Calculated properties

According to PW91, Cl5 Cs2 Hg1 I1 Pd1 (I4mm) has an atomic volume of 33.5 Å^3/atom.
At the PBE level, B1 Cs4 Ga3 Se12 (P1) shows an atomic volume of 34.3 Å^3/atom.